DFT results

ytterbium iridium fluoride (YbIrF6) (space group Fm-3m, cubic) was studied in r2SCAN, where its E_f equals -2.77 eV atom⁻¹.